Simulation summary

Formula, Space group, System, Theory, Remark, Result
one H2 molecule on free-standing monolayer h-BN with a ten-atom hole (two fused rings) whose 8 rim atoms each carry one H, -, "the relaxed defect's two sides differ, and one is called the upper", RPBE-D3(0) on r2SCAN+rVV10 geometries, "r2SCAN+rVV10 missed its lab check on the few such cases measured; partly strain, at r2SCAN+rVV10's lattice constant", barrier to pass through the sheet from its physisorption well on the upper side 0.042 eV
adsorbed MoO₂Cl₂ + adsorbed H → adsorbed MoO₂Cl + adsorbed HCl on Si-terminated tetragonal MoSi₂(112), -, -, harmonic transition-state theory on rev-vdW-DF2, "this method missed its lab check on barriers; the surface itself rearranges; a lower path, on which other bonds change too, may exist; only an estimate, as no saddle converged", log10 of the backward rate constant in site⁻¹ s⁻¹ at 300 °C and unit coverages -0.7
"dissociative electron ionisation of an isolated CHI₃ molecule giving neutral CHI₂, I⁺ and 2 outgoing electrons", -, -, CCSD(T)//ωB97X-D3(BJ), -, 0 K thermochemical threshold energy 12.11 eV
dissociation of adsorbed Al(N(CH₃)₂)(Me-amd) into Al(N(CH₃)₂)* and Me-amd* on Al/Rh-terminated RhAl(110), -, "Me-amd: N,N'-dimethylacetamidinate", optB88-vdW//rev-vdW-DF2, the same calculation in rev-vdW-DF2 missed its lab check, energy barrier for the surface reaction from the adsorbed initial state 1.19 eV
"V_O defect in amorphous In-Ga-Zn oxide, In/Ga/Zn = 1/4/1", -, 174-atom model no. 7, r2SCAN, a learned potential made the glass; not checked against measurements, "effective long-range hopping barrier with the deepest site as energy zero, charge +2 1.62 eV"
amorphous In-Ga-Zn oxide (In:Ga:Zn = 5:1:3), -, "In atom (bonded to 6 O; 3.06 Å from the defect) at interstitial H (charge +1; as a hydroxyl; nearest metals Zn at 2.4 Å, In at 2.5 Å, In at 2.8 Å, In at 3.0 Å and In at 3.1 Å)", r2SCAN, "not checked against measurements; a learned potential made the glass; without the cell's charged background, about 0.2 eV higher per unit of positive charge; with the core hole its sign may differ", initial-state In 1s core-level binding energy shift relative to the In average in the defect-free film 0.16 eV; initial-state In 1s core-level binding energy shift relative to the same atom in the defect-free structure 0.11 eV
intermetallic AuAl₂, #225, "Al self-interstitial, most favourable hollow-site position identified, excluding dumbbell configurations", RPBE + dilute-defect thermodynamics with r2SCAN vibrations, not checked against measurements, "base-10 logarithm of the equilibrium number of defects per lattice site at 400 °C in the stoichiometric compound -10.9; lg cd at thermal equilibrium, 400 °C, +0.2 at.% Al off stoichiometry, cd per lattice site -9.0; lg cd at thermal equilibrium, 400 °C, +0.2 at.% Au off stoichiometry, cd per lattice site -12.7"
pristine Ru(0001), -, "C atom (bonded to 2 H, N and C) of intact adsorbed BuNH2, coverage = 0.99/nm2", r2SCAN on r2SCAN+rVV10 geometries, -, "Bader atomic charge q(C) in the electronic ground state 0.33 e; final-state Bader charge of C, including the core-hole charge -0.77 e; change in adsorbate Bader electron population from the ground state to the core-hole state (overestimates electron transfer) 0.44"
t-phase HfO₂ (P42/nmc) with 3.12% Mg (cation-site basis) and 1.56% compensating O vacancies (O-site basis), -, "+2% biaxial strain relative to the polar phase's (111) plane, lowest-energy orientation for this phase, one Hf₃₁MgO₆₃ SQS cell", PBEsol, "not checked against measurements; the tetragonal cell is distorted, and is tetragonal only on average", shortest pseudocubic lattice parameter 5.075 Å; bpc (apc ≤ bpc ≤ cpc) 5.086 Å; longest pseudocubic lattice constant 5.209 Å
amorphous In-Ga-Zn oxide (In:Ga:Zn = 2:2:1), -, "O atom (bonded to 2 In and 1 Ga; 3.98 Å from the defect) at interstitial H (charge -1; as a hydroxyl; nearest metals Ga at 2.5 Å, In at 2.7 Å, Ga at 3.2 Å, In at 3.2 Å and Ga at 3.5 Å)", r2SCAN, "not checked against measurements; a learned potential made the glass; it may ionize in a larger cell; metals trap two of the electrons, and in HSE06 such forms are almost never as stable as charge +1; includes a lasting rearrangement of the glass; without the cell's charged background, about 0.2 eV higher per unit of positive charge; with the core hole its sign may differ", initial-state O 1s core-level binding energy shift relative to the O average in the defect-free film 0.55 eV; initial-state O 1s core-level binding energy shift relative to the same atom in the defect-free structure -0.04 eV
SiC, #186, "As_Si at a single Shockley stacking fault (1SSF) of type (3,1) on (0001), 4H structure, stacking in Zhdanov notation toward the Si-polar face, net charge +1, ΔE = E(site) − E(bulk h site on the polar fault's lower-energy side)", PBEsol on rescaled r2SCAN geometries (VASP), not checked against measurements; uncertain by about 0.005 eV from the potential step across the fault, "site energy E_site in cubic (ABC) stacking at a distance of 0.9 Å from the central plane of the fault in the anion-face direction 0.024 eV; E_site at d = 1.6 Å from the fault center (cation-face side, hexagonal layer) 0.070 eV; site energy E_site in cubic (ABC) stacking at a distance of 3.5 Å from the central plane of the fault in the anion-face direction -0.003 eV"
amorphous indium gallium oxide with an atomic In:Ga ratio of 3:1, -, "O atom (bonded to 4 In; 3.56 Å from the defect) at interstitial H (charge +1; as a hydroxyl; nearest metals In at 2.6 Å, In at 2.7 Å, In at 2.8 Å, Ga at 2.9 Å and In at 3.5 Å)", r2SCAN, such values missed their lab check; a learned potential made the glass, ¹⁷O quadrupole coupling constant (C_Q) 2.88 MHz; ηQ 0.40